Simulation summary

Sr2TiRuO6 (strontium titanium ruthenium oxide) (space group Fm-3m), potassium dopant on a strontium site (K(Sr)), substituted fraction x = 1/8 by r2SCAN meta-GGA → energy of substitution 2.95 eV
TiTaWMo intermetallic (space group F-43m), rhenium dopant on a molybdenum site (Re(Mo)), substituted fraction x = 1/8 by HSE06 hybrid DFT → energy of substitution -0.96 eV
A15 Ti3Ir (space group Pm-3n), Re substituting for Ti, 1 in 24 by DFT-LDA (remark: doubtful: it includes the strain energy of another functional's geometry) → energy of substitution -0.43 eV
S2Sb, bismuth dopant on a sulfur site (Bi(S)) (next to 1 Sb) in a sheet, substituted fraction x = 1/20 by DFT-LDA (remark: doubtful: it includes the strain energy of another functional's geometry) → energy of substitution 2.60 eV
Ba3SrMg8 intermetallic (space group P3m1), lanthanum dopant on a barium site (La(Ba)) (next to 3 Ba, 12 Mg and 1 Sr), substituted fraction x = 1/9 by HSE06 hybrid DFT → energy of substitution 0.05 eV
SrCaZn2Sn2 intermetallic (space group P3m1), barium dopant on a strontium site (Ba(Sr)), substituted fraction x = 1/4 by DFT (PBEsol) → energy of substitution 0.10 eV
chalcopyrite AgGaSe2 (space group I-42d), cadmium dopant on a gallium site (Cd(Ga)), substituted fraction x = 1/10 by r2SCAN meta-GGA → energy of substitution 0.94 eV
chalcopyrite CuGaSe2, gold dopant on a copper site (Au(Cu)), substituted fraction x = 1/10 by DFT (PBEsol) → energy of substitution 0.73 eV
MgZn3Ga2 intermetallic (space group Immm), indium dopant on a magnesium site (In(Mg)), substituted fraction x = 1/6 by r2SCAN meta-GGA → energy of substitution 1.04 eV
BaIrGe3 (barium iridium germanide) (space group I4mm), gallium dopant on a germanium site (Ga(Ge)) (4-fold site), substituted fraction x = 1/15 by optB88-vdW (remark: doubtful: it includes the strain energy of another functional's geometry) → energy of substitution -0.01 eV
Ba3Zn3Ga intermetallic (space group P-1), strontium dopant on a barium site (Sr(Ba)) (7-fold site), substituted fraction x = 1/12 by optB88-vdW (remark: doubtful: it includes the strain energy of another functional's geometry) → energy of substitution 0.00 eV
Chevrel-phase Mo3Te4, boron dopant on a tellurium site (B(Te)) (3-fold site), substituted fraction x = 1/16 by r2SCAN meta-GGA → energy of substitution 2.94 eV
lithium niobite (LiNbO2), cerium dopant on a niobium site (Ce(Nb)), substituted fraction x = 1/8 by DFT (PBEsol) → energy of substitution 1.94 eV
Ba2ZnSn intermetallic (space group P2_1/m), antimony dopant on a tin site (Sb(Sn)), substituted fraction x = 1/8 by DFT (PBEsol) → energy of substitution -0.74 eV
La2W3O12 (lanthanum tungsten oxide) (space group C2/c), scandium dopant on a lanthanum site (Sc(La)), substituted fraction x = 1/4 by vdW-DF2 (remark: doubtful: it includes the strain energy of another functional's geometry) → energy of substitution 1.61 eV
Sr5Mg4Zn intermetallic (space group P4/mmm), gallium dopant on a zinc site (Ga(Zn)), substituted fraction x = 1/4 by r2SCAN+SOC (remark: doubtful: it includes the strain energy of another functional's geometry) → energy of substitution -0.59 eV
Sc5Ge3 (space group P63/mcm), W substituting for Sc (8-fold site), 1 in 20 by DFT (PBEsol) → energy of substitution 1.69 eV
hexagonal LiO (space group P63/mmc), K substituting for Li (site 2 of 2), 1 in 16 by r2SCAN+D4 → energy of substitution 4.15 eV
Cd2Hg3Se3Te2 (space group Cm), bromine dopant on a selenium site (Br(Se)) (site 3 of 3), substituted fraction x = 1/9 by N12 (remark: doubtful) → energy of substitution -0.27 eV
MnAl6 intermetallic (space group Cmcm), germanium dopant on a manganese site (Ge(Mn)), substituted fraction x = 1/6 by DFT-LDA (remark: doubtful: it includes the strain energy of another functional's geometry) → energy of substitution 2.85 eV
SnGe11 (space group R3), P substituting for Ge (site 2 of 7), 1 in 44 by HSE06 hybrid DFT (remark: doubtful) → energy of substitution 0.75 eV
LiSb3O8 (space group P21/c), Mg substituting for Li, 1 in 4 by r2SCAN meta-GGA → energy of substitution -1.37 eV
ScZn3InO6 (space group R3m), Au substituting for Zn (site 3 of 3), 1 in 9 by r2SCAN+D3(BJ) → energy of substitution 4.68 eV
enargite-type Cu3PSe4, tin dopant on a phosphorus site (Sn(P)), substituted fraction x = 1/4 by HSE06 hybrid DFT (remark: doubtful: it includes the strain energy of another functional's geometry) → energy of substitution -0.29 eV